Computed values

F-terminated bixbyite Y₂O₃(111) (3.1 F nm⁻²), ligand transfer F* + SiHCl(CH3)2 → Cl* + SiHF(CH3)2, which hands Cl to a top Y atom (originally bonded to 3 O and 3 F), in-plane supercell area: 1.94 nm2
functional: rev-vdW-DF2//r2SCAN+rVV10
remark: not checked against measurements; the reagent may bind far more strongly at the surface's O
ΔE_ads before reaction (negative if bound): -0.54 eV

interstitial O at the interfaces of SiO₂ with both polar surfaces of 4H-SiC, 3.1 Å into the amorphous SiO2 from interface 1, the Si face, (0001), of 4H-SiC against SiO2, bonded to 1 O + 1 Si at charge 0, bonded to 2 Si at charge -2
functional: HSE06
remark: one site in one model; a metastable level; this method missed its lab check; includes rebonding
ΔQ between the relaxed geometries of charge states -1 and -2: 8.1 amu^½ Å